First-principles data

[r2SCAN meta-GGA] rhombohedral Au1 Ni2 Sb2 Sn2 in R-3m, no. 166: net magnetic moment μ = 0.0 μ_B/atom
[r2SCAN meta-GGA] orthorhombic N5 P3 in Pbam, no. 55: formation energy per atom = -0.3 eV atom⁻¹ [experimental value: N5 P3 (phase not stated): formation enthalpy -71.4 kcal/mol, or -0.387 eV/atom (relative to white phosphorus)]
[GGA-PBE] cubic Al2 Mn1 Tc1 in Fm-3m, no. 225: volume = 14 Å^3/atom
[GGA-PBEsol] BaIn2O4 in P21/m: net magnetic moment μ = 0.0 μ_B/atom
[HSE06 hybrid DFT] BaZn(BO3)F in P-6: computed min. direct gap = 6.09 eV, mass per unit volume = 4.86 g/cm3, energy above the convex hull of competing phases = 15 meV atom⁻¹
[GGA-PBEsol] cubic Li3 N1 Ni1 in Pm-3m, no. 221: volume = 11 Å^3/atom
[r2SCAN meta-GGA] Cs2Pt3Te2O12 in C2/m: formation energy per atom = -1.0 eV atom⁻¹
[r2SCAN meta-GGA] orthorhombic Cd1 P2 Si1 in Pmc21, no. 26: computed E_gap = 0.7 eV [experimental value: Cd1 P2 Si1 (I-42d): band gap 2.2 eV]
[HSE06 hybrid DFT] cubic La1 Pt1 Sb1 in F-43m, no. 216: computed E_gap = 0.9 eV
[r2SCAN meta-GGA] monoclinic Ba2 O6 Ta1 Tl1 in C2/m, no. 12: formation energy per atom = -2.7 eV atom⁻¹
[r2SCANh] hexagonal As1 Pt1 Y1 in P63/mmc, no. 194: formation energy per atom = -1.4 eV atom⁻¹
[r2SCANh] monoclinic Li5 P3 Ti1 in C2/c, no. 15: net magnetic moment μ = 0.0 μ_B/atom
[r2SCAN meta-GGA] NaTl2AlF6 in Fm-3m: B0 = 53 GPa
[r2SCAN+U+rVV10] cubic Cl6 Li1 Mo1 Rb2 in Fm-3m, no. 225: volume = 25 Å^3/atom
[r2SCAN+rVV10] orthorhombic Cs1 Lu1 O3 Zn1 in Cmcm, no. 63: mass per unit volume = 7.53 g/cm3, energy above the convex hull of competing phases = 83 meV atom⁻¹, cohesive energy Ec = 5.05 eV atom⁻¹
[r2SCAN+rVV10] tetragonal Ru2 Sb1 Ti1(100) slab in I4/mmm, no. 139: surface energy γ = 1.4 J m-2